DFT results

Crystal	Space group	Functional	Remark	Result
tetragonal Mg2CdZnO4	P-4m2	PET-OMat-S+D3(BJ) (machine-learned potential)	without LO-TO splitting	top optical phonon 611 cm⁻¹
tetragonal Pb4ZnS5	I4	r²SCAN	-	mean electron mass 0.29 electron masses
orthorhombic In3Al2As4Sb	Imm2	r²SCAN	-	volume 27 Å³ per atom
monoclinic YPb2NbO6	C2/m	HSE	-	theoretical smallest direct gap 3.240 eV
PbNb2O6	C2/m	rVV10	-	theoretical band gap 2.5 eV
PdAu4Sn	C2/m	GGA-PBEsol	-	energy of formation -0.1 eV per atom
trigonal Ti4ZrS5Se5	P3m1	r2SCAN+D3(BJ)	-	volume 21 Å³ per atom
tetragonal Cu2ZnCl4	I-42m	HISS+SOC	-	bulk modulus 21 GPa
tetragonal Nb2Pt	I4/mcm	TASK	-	density of states within about 0.2 eV of the Fermi level 0.802 states/eV per atom
triclinic SrYF5	P-1	GGA-PBEsol	doubtful	hole mass (harmonic mean over directions) 1.342 m_e
Ga3AlP3Sb	R3m	HSE	-	theoretical band gap 0.7 eV
Ag3AlIn2Te6	C2	SevenNet-0 (machine-learned potential)	-	bulk modulus 36 GPa